First-principles data

Crystal & Space group & Case & Functional & Remark & Result \\
\hline
clean Pd(111) & - & surface Pd atom (bonded to 9 Pd, and to Cl of the adsorbate; level with the adsorbate-free surface's top heavy atom; one of 6 alike) beside reacted Si2Cl6 (split into Cl3Si (on Pd), 2 × Cl (on Pd) and ClSi (on Pd)), coverage = 0.95/nm2 & r2SCAN ΔSCF on r2SCAN+rVV10 geometries & its lab check passed, but had no case like this; other products may be lower & core-level Pd 3d5/2 binding energy (from the Fermi level, calibrated to one measured line) 335.00 eV; core-level Pd 3d5/2 binding-energy shift (relative to the substrate's own line) -0.09 eV; initial-state part of the Pd 3d5/2 shift (relative to the substrate's own line) -0.21 eV; final-state (screening) part of the Pd 3d5/2 shift (relative to the substrate's own line) 0.12 eV \\
Si-O bond-breaking step in wet etching of SiO$_2$ (modeled by the Si(OSiH$_3$)F$_2$-OSiH$_3$ cluster) by liquid water & - & model with 4 extra explicit waters, reacting associatively in pure water & ωB97M-V/SMD//B3LYP-D4 & this method missed its lab check & electronic energy of the reactant complex relative to the separated reactants -33.2 kJ/mol; electronic energy of the first transition state relative to the separated reactants (Si-O forms) -25.3 kJ/mol; electronic energy of the first intermediate relative to the separated reactants (adduct) -41.7 kJ/mol; electronic energy of the second transition state relative to the separated reactants (H transfer) -32.0 kJ/mol; electronic energy of the second intermediate relative to the separated reactants (adduct) -47.0 kJ/mol; electronic energy of the third transition state relative to the separated reactants (2 H transfers) -19.1 kJ/mol \\
intergranular diffusion of Cl in fcc Ir along the (321)[$\bar{1}$11] symmetric tilt CSL boundary (Σ7) & - & - & RPBE & the same calculation in r2SCAN missed its lab check & segregation energy from its most stable site in bulk Ir (negative if bound) -1.97 eV \\
NH$_2$ on Mo(321) with 7.2 preadsorbed Br atoms per nm² & - & slab area 1.11 × 10⁻¹⁴ cm² per cell & optB88-vdW//rev-vdW-DF2 & the same calculation in rev-vdW-DF2 missed its lab check on clean surfaces & formation energy (against NH3(g) and H2(g)) -1.22 eV; change in adsorption energy from the clean surface (positive if weaker) 0.52 eV \\
amorphous Ga-Zn mixed oxide with a molar Ga-to-Zn ratio of 1:1 & - & nearest metal to an H on metal at an O vacancy holding two H (charge 0) & HSE06 ΔSCF on r2SCAN geometries & not checked against measurements; a learned potential made the glass; some sites include a lasting rearrangement of the glass & core-level Zn 2p binding-energy shift (relative to its element's mean in the defect-free film, mean over 7 sites where that is Zn) 0.05 eV; core-level Zn 2p binding-energy shift (relative to its element's mean in the defect-free film, lowest of 7 sites where that is Zn) -0.19 eV; core-level Zn 2p binding-energy shift (relative to its element's mean in the defect-free film, highest of 7 sites where that is Zn) 0.46 eV; scatter (1σ) of the core-level Zn 2p binding-energy shift (over 7 sites where that is Zn) 0.21 eV \\
amorphous InGaZnO_x (In/Ga/Zn molar ratio 3/1/2) & - & O atom (bonded to 1 Ga and 3 Zn; to 1 Ga and 2 Zn without the defect; 2.88 Å from the defect) at an O vacancy with one H 2.8 Å away (charge -1; as H on metal; the missing O was bonded to 2 In, 1 Ga and 1 Zn; the metals nearest to the vacant site are In at 1.5 Å, In at 2.1 Å, Zn at 2.2 Å, Ga at 2.2 Å and Ga at 3.4 Å) & HSE06 on r2SCAN geometries & such values missed their lab check; a learned potential made the glass; metals trap two of the electrons, and in HSE06 such forms are almost never as stable as charge +1 & quadrupole coupling C_Q of ¹⁷O -3.76 MHz \\
(101)-oriented α-cristobalite SiO$_2$ with a single-silanol surface concentration of 4.9 × 10¹⁴ cm⁻² & - & C atom (in C4H11GaN2; bonded to 2 H and N) of the adsorbed product of the step O-Ga(NMe2)2* + H → O-Ga(NMe2)(NMeCH2)* + H2 (earlier: Ga(NMe2)3 monomer binds at O-H and loses NMe2 as HNMe2), coverage = 0.61/nm2 & r2SCAN on r2SCAN+rVV10 geometries & the product may have lower forms & Bader charge of C (ground state) 0.36 e; Bader charge of C (with the core hole, counting its charge) -0.68 e; local spin moment of C (ground state) 0.30 μB; local spin moment of C (with the core hole) 0.21 μB; adsorbate's gain of Bader electrons with the core hole (which overstates the charge transfer) 0.17 \\
the transition state of the gas-phase oxidative addition CuI + H2O → CuH(OH)I & - & triplet path & ωB97X-D3(BJ) & - & magnitude of the imaginary frequency 1191 cm-1; total Hirshfeld charge on the first reactant's atoms 0.19 e; net spin population on the first reactant's atoms 1.21 \\
Nb-doped Ru(0001) (one substitutional dopant, site 4.2 Å below the surface) & - & - & rev-vdW-DF2 & - & height of Nb above the clean surface's top atoms -4.18 Å; displacement of Nb from the lattice site 0.02 Å; distance from Nb to the nearest Ru 2.68 Å; Bader charge of Nb 1.18 e; largest displacement of a host atom 0.06 Å \\
bare monoclinic HfO2(-111) & - & N atom (in C9H17N2Zr; bonded to 2 C and Zr, and to Hf of the surface; one of 2 alike) of the adsorbed product of the step ZrCp(NMe2)3 → Zr(C5H5)(NMe2)2* + NMe2*, coverage 0.76 per nm² & r2SCAN ΔSCF on r2SCAN+rVV10 geometries & its lab check passed, but had no case like this; the product may have lower forms & core-level N 1s binding energy (from the vacuum level of the adsorbate-free surface, calibrated to one measured line) 403.46 eV \\
Ga dangling bond with three N back-bonds plus an added H atom near the interface between Si$_3$N$_4$ and the polar faces of Al$_{0.25}$Ga$_{0.75}$N & - & interface 1: metal-face Al$_{0.25}$Ga$_{0.75}$N(0001)/Si$_3$N$_4$, 0.6 Å into Al$_{0.25}$Ga$_{0.75}$N & DFT-HSE06 & one site in one model; a lower structure may be missing; not checked against measurements & binding energy (positive if bound) relative to a free H atom (Fermi level at mid-gap of Al0.25Ga0.75N) 2.46 eV \\
Si_C near the interface of 4H-SiC(11$\bar{2}$0) capped with nitrided SiO$_2$ & - & 5.3 Å past interface 2 into 4H-SiC, position bonded to 4 silicon atoms & DFT-r2SCAN & one site in one model; shallow levels aren't counted & stable charge with the Fermi level at the VBM of 4H-SiC 1 e; stable charge with the Fermi level at the CBM of 4H-SiC 0.00 e \\
alpha-alumina & - & complex of fluorine substituting for oxygen and zirconium substituting for aluminum, charge -2, atom: Al with 1 F at 1.81 Å and 5 O at 1.97 to 2.10 Å, 1.8 Å from the defect & PBEsol ΔSCF on r2SCAN geometries & such values missed their lab check, which had only other elements & core-level Al 2p binding-energy shift (relative to the perfect crystal) -1.77 eV \\
an N vacancy with added H near the interface of Si3N4 on the polar faces of GaN & - & 1.5 Å into the amorphous Si3N4 from interface 1, the Ga face, (0001), of GaN against Si3N4 & DFT-HSE06 & one site in one model; the defect moves or rebonds away from this site; the passivant doesn't stay bonded at the defect; not checked against measurements & binding energy (positive if bound) relative to a free H atom (charge +1 before and after) 2.16 eV; binding energy (positive if bound) relative to a free H atom (charge 0 before and after) 3.82 eV; binding energy (positive if bound) relative to a free H atom (Fermi level at the VBM of GaN) 4.41 eV; binding energy (positive if bound) relative to a free H atom (Fermi level at mid-gap of GaN) 2.85 eV; binding energy (positive if bound) relative to a free H atom (Fermi level at the CBM of GaN) 2.64 eV \\
amorphous Ga-Zn mixed oxide with a molar Ga-to-Zn ratio of 5:1 & - & O atom (bonded to 3 Ga; 3.18 Å from the defect) at interstitial H (charge +1; as a hydroxyl; nearest metals Ga at 2.4 Å, Zn at 2.5 Å, Ga at 3.0 Å, Ga at 3.1 Å and Ga at 3.2 Å) & HSE06 on r2SCAN geometries & such values missed their lab check; a learned potential made the glass & quadrupole coupling C_Q of ¹⁷O 5.62 MHz \\
ordered Hf$_{0.5}$Zr$_{0.5}$O$_2$ & Pc & silver substituting for hafnium, polar orthorhombic phase, Hf and Zr in alternate (001) planes, charge +1, spin 1, about C1 symmetry, nucleus: Ag with 5 O at 1.98 to 2.52 Å, part of the defect, 2.52 Å from the atom with the most spin & r2SCAN on HSE06 geometries & a lower, rearranged state exists & net spin on the atom (in its Voronoi cell) 0.099 electrons \\
amorphous In-Zn mixed oxide with a molar In-to-Zn ratio of 1:1 & - & In atom (bonded to 5 O and 1 H; to 6 O without the defect; 2.31 Å from the defect) at an O vacancy holding two H (charge +2; as one H on metal and a hydroxyl; the missing O was bonded to 3 In and 1 Zn; nearest metals Zn at 1.8 Å, In at 2.2 Å, In at 2.3 Å, In at 2.8 Å and In at 3.0 Å) & HSE06 on r2SCAN geometries & such values missed their lab check, which had only other elements; a learned potential made the glass & quadrupole coupling C_Q of ¹¹⁵In 73 MHz \\
otherwise H-passivated (110) surface of Si & - & band of the bend of SiH bonded to Ge and two Si (2 modes per cell) at the reacting site after the step SiH3CH3(g) → SiH2CH3* + H* (at two bonded surface atoms (bare Ge and bare Ge)), computational cell 1.3 nm² in area & rev-vdW-DF2 & the product may have lower forms & harmonic wavenumber (intensity-weighted mean) 612 cm-1 \\
amorphous In$_2$O$_3$ (a-In$_2$O$_3$) & - & In atom (neighbours O at 2.10, 2.10, 2.31, 2.32 and 2.48 Å; H at 1.85 Å; nearest metal In at 3.25 Å; 1.85 Å from the defect) at an O vacancy holding one H (charge +1; as H on metal; the missing O was bonded to 4 In; nearest metals In at 2.3 Å, In at 2.4 Å, In at 2.5 Å, In at 2.5 Å and In at 3.0 Å) & DFT-r2SCAN & such values missed their lab check, which had only other elements; a learned potential made the glass; the sign means little, as η is near 1 & quadrupole coupling C_Q of ¹¹⁵In 262 MHz; field-gradient asymmetry η 0.90 \\
rhodium & Fm$\bar{3}$m & brittle cleavage along a (111) sheet of Ag solutes occupying Rh lattice sites, Ag areal density 4.0 nm⁻², i.e. 1 per 4 in-plane primitive cells, uncharged cell, interlayer spacing 2.19 Å at the cut & RPBE on rescaled r2SCAN geometries & the same calculation in r2SCAN missed its lab check; may be of another magnetic state & change in the relaxed work of separation per Ag atom (its segregation energy from the crystal to the new surface, negative if it embrittles) -1.01 eV; relative change in the relaxed work of separation (from the pure crystal's) -17.2 % \\
clean Al(111) & - & ordered monolayer of the thiol C12H10S (R-SH → RS* + ½ H2, R = biphenyl-4-yl), molecules packed at 3.63 per nm², 1 to a cell & r2SCAN+rVV10 on rev-vdW-DF2 geometries & not checked against measurements & work function of the uncoated surface 4.17 eV \\
a-Ga-Zn-O (Ga:Zn = 1:5) containing an H_i defect & - & simulation cell of 150 atoms, sample ID 6 & r2SCAN + transition-state theory & a learned potential made the glass; not checked against measurements & ratio of the proton's diffusivity to the deuteron's (at 100 °C) 1.9; ratio of the proton's diffusivity to the deuteron's (at 200 °C) 1.5 \\
N_O defect near the interface between amorphous HfO$_2$ and the amorphous InGaZn$_4$O$_7$ beneath it & - & 6.5 Å from interface 2 in a-InGaZn$_4$O$_7$, coordinated by 1 Ga, 1 In and 2 Zn & DFT-HSE06 & one site in one model; the glass itself may hold the carrier; includes a wider rearrangement of the stack; not converged with the cell's size; an unsure charge correction; this method missed its lab check & transition level above valence band of amorphous InGaZn4O7 (+5/-1) 1.90 eV; transition level below conduction band of amorphous InGaZn4O7 (+5/-1) 0.57 eV; transition level above valence band of amorphous HfO2 (+5/-1) 1.93 eV; transition level below conduction band of amorphous HfO2 (+5/-1) 3.62 eV \\
an extra Ni atom in amorphous ZrSiO4 & - & charge +1, Fermi level at mid-gap, mean over cells' lowest sites & PBEsol on r2SCAN geometries & not checked against measurements; a learned potential made the glass & solution energy (against bulk Ni) 1.15 eV; solution energy (against a free Ni atom) -4.31 eV \\